Simulation summary

* Y8CN3 (R-3m), Ta substituting for Y (next to 3 N), 1 in 32: r2SCAN meta-GGA substitution energy 1.75 eV
* ordered In$_{0.5}$Al$_{0.5}$Se (I4/mcm), tellurium-for-selenium substitution, on 1 of 16 sublattice sites: r2SCAN meta-GGA lattice constant a 8.309 Å, lattice constant c 6.061 Å, mean distance from the doped site to its 2 nearest neighbours 2.609 Å, change in volume per atom 1.605 %
* Ca$_2$YPt$_9$ (C2/m), hafnium-for-calcium substitution, on 1 of 6 sublattice sites: HSE06 hybrid DFT density of states within about 0.4 eV of the Fermi level 0.522 states/eV per atom
* CaSn$_2$Bi$_2$ (R$\bar{3}$m), (10$\bar{1}$1) surface plane, 11.6 Å thick: r2SCAN meta-GGA surface energy 0.73 J/m2
* MgPd$_2$Ag$_6$ (C2/m), (001) surface plane, 12.0 Å thick: DFT (PBEsol) density of states within about 0.2 eV of the Fermi level 0.313 states/eV per atom
* NiAgS4 (P2/c): vdW-DF-cx density of states within about 0.4 eV of the Fermi level 0.577 states/eV per atom
* Y2TaPt4Ge3 (C222), Bi substituting for Ge (5-fold site), 1 in 9: HSE06 hybrid DFT density of states within about 0.4 eV of the Fermi level 0.385 states/eV per atom
* Co$_3$PtNi$_2$ (I4$_1$/amd), (001) surface plane, 5.3 Å thick: SOGGA work function 4.74 eV
* SrCuMnTe$_3$ (P2$_1$/m), (001) surface plane, 9.0 Å thick: HSE06 hybrid DFT work function 5.38 eV
* ScGaAlP$_3$ (C222): HSE06 hybrid DFT computed band gap 2.27 eV
* ZnSiSb2 (I-42d), Se substituting for Sb, 1 in 32: DFT (PBEsol) computed gap between filled and empty levels 0.000 eV
* Ba$_2$IrGaN (P4/mmm): TM (remark: doubtful: it includes the strain energy of another functional's geometry) energy of formation -0.38 eV/atom
* Sn$_6$S$_2$SeTe$_3$ (C2/m), (010) surface plane, 6.4 Å thick: HSE06 hybrid DFT (remark: doubtful) work function 4.32 eV
* PdNiPtSi$_2$ (Pmc2$_1$): r2SCAN meta-GGA bulk modulus 187 GPa
* TaPt$_2$Ni (Pmmn), titanium-for-tantalum substitution, on 1 of 8 sublattice sites: DFT (PBEsol) substitution energy -0.39 eV
* Nb$_3$Mn$_5$Co$_3$Al (P3m1), neutral vacancy on the manganese sublattice (next to 3 Co and 3 Mn), 36-atom host supercell: DFT (PBEsol) density of states within about 0.4 eV of the Fermi level 1.211 states/eV per atom
* ordered PtS$_{1.5}$Se$_{0.5}$ (P2/m), sheet, 2 monolayers: r²SCAN+D3(BJ) ionization energy 5.72 eV
* Os2B3 (P63/mmc), Ag substituting for Os, 1 in 16: HSE06 hybrid DFT density of states within about 0.4 eV of the Fermi level 0.126 states/eV per atom
* NaAlSi (P4/nmm): BLYP density of states within about 0.4 eV of the Fermi level 0.136 states/eV per atom
* Ag$_2$Cu$_7$ (Immm): PET-OMat-S (machine-learned potential) shear modulus (Hill average) 29.32 GPa, Young's modulus (Hill average) 81.48 GPa, Poisson's ratio (Hill average) 0.389, longitudinal speed of sound in a polycrystal 4.186 km/s, transverse speed of sound in a polycrystal 1.782 km/s, elastic Debye temperature 253.8 K
* Mo$_5$Ag (C2/m): DFT-LDA density of states within about 0.2 eV of the Fermi level 0.668 states/eV per atom
* Zr$_2$TaGe$_6$ (C222): HSE06 hybrid DFT density of states within about 0.2 eV of the Fermi level 0.240 states/eV per atom
* Y$_3$ZnGa$_2$, (110) film, around 10 angstroms thick, outermost gallium swapped out for indium: DFT (PBEsol) work function 3.71 eV
* TiZrNiSi$_3$ (Pm): HLE17 density of states within about 0.4 eV of the Fermi level 0.603 states/eV per atom